Computed values

r2SCAN run on Bi1 Fr1 Zn1, thin film exposing the (11-20) face, thickness ≈ 9 Å finished: electron affinity = 2.49 eV
MS1 run on Ge8S3Se3Te2 (space group Cm), sheet, 2 layers (remark: doubtful) finished: electron affinity = 3.52 eV
PBEsol run on Al2 As1 B2 P3(11-20) surface (space group P3m1, trigonal), 5.3 Å thick layer finished: electron affinity = 4.92 eV
PBEsol run on Cu1 Te3 Ti1 Tl1(010) surface (space group P2_1/m, monoclinic), 3.9 Å thick layer finished: electron affinity = 4.50 eV
HSE06 run on 2H-silver aluminate(10-10) surface, 12.5 Å thick layer finished: electron affinity = 3.39 eV
HSE06 run on ordered MgS0.8Se0.2(100) surface (space group I4/mmm, tetragonal), 7.4 Å thick layer finished: electron affinity = 3.13 eV
r2SCAN run on K2TlBr3 (space group Immm), (001) surface, 7.0 Å film finished: electron affinity = 1.24 eV
HLE17 run on At2 Pb1 (space group R-3m, rhombohedral), freestanding sheet, 3 layers thick finished: electron affinity = 4.59 eV